{"formula": "film of Ag on Cd₂SeTe(001)", "xc": "r2SCAN with HSE06 band edges", "remark": "this method failed a lab check: a barrier's change between two contacts on one III–V crystal; this method failed a lab check: a barrier's change between two nitrides or other such compounds on Si or Ge", "n-SBH [eV]": 0.0863, "p-SBH [eV]": 1.01}
{"formula": "film of HfTe₃(001) (P2₁/m) on WO₃(001) (P4/nmm)", "xc": "r2SCAN+rVV10 with HSE06 band edges", "remark": "this method failed a lab check: a barrier's change between two metals on one substrate", "n-SBH [eV]": -0.123, "p-SBH [eV]": 1.79}